DFT results

With DFT-PBEsol, we obtain for Pb3ZnSe2Te2 (Pmm2) a GH of 20.94 GPa, an isotropic Young's modulus in the Voigt–Reuss–Hill (VRH) scheme of 53.02 GPa, a polycrystalline Poisson's ratio ν (Hill average) of 0.266, a longitudinal acoustic velocity (polycrystalline average) of 2.921 km s⁻¹ and a vt (polycrystal) of 1.649 km s⁻¹.
Calculations on Ba8Cu3Au3Zn2 (P1) with DFT-PBEsol yield a density of states within about 0.4 eV of the Fermi energy of 0.759 states/eV per atom.
With DFT-PBEsol, we obtain for TiV5 (Cmmm) an a-axis length of 4.309 Å, a b of 12.56 Å, a cell parameter along the c axis of 2.995 Å, a density ρ of 6.199 g cm⁻³ and an average distance from each atom to its closest neighbor of 2.518 Å.
Calculations on ZrAu3 (Pmmn) with hybrid DFT (HSE06) yield an atomic volume of 18 A^3/atom.
Calculations on IrCu5 (R32) with DFT-PBEsol yield a density of states within about 0.2 eV of the Fermi energy of 0.483 states/eV per atom.
With DFT-PBEsol, we obtain for PdPtSi2 (P4mm) (-1% uniaxial strain along [100]) a calculated Eg of 0.0 eV.
Calculations on Ca2RuAuO6 (R3) with DFT-PBEsol yield a max. atomic spin moment ms of 1.064 Bohr magnetons.
With r²SCANh, we obtain for rhombohedral Sb2Te3 (R-3m) (+3.38% shear strain between [1-100] and [0001]) a calculated Eg of 0.5 eV. When unstrained Sb2Te3 (R-3m) is measured, the band gap is 0.3 eV (300 K).
With DFT (r2SCAN), we obtain for NiAu2 (Cmmm) (Cmmm order) (remark: doubtful) a density of states within about 0.4 eV of the Fermi energy of 1.183 states/eV per atom.
With TASK, we obtain for BePb3Te3S (R3m) a reciprocal of the direction-averaged inverse hole effective mass of 0.414 m_e.
Calculations on RbCd4Bi3 (P4/mmm) with PBEsol+D3(BJ) yield an atomic volume of 30 A^3/atom.
Calculations on BeMnO2 (I-42d) (on the lattice of BeCdO2) with PET-OMat-S (machine-learned potential) yield a bulk modulus B of 98 GPa.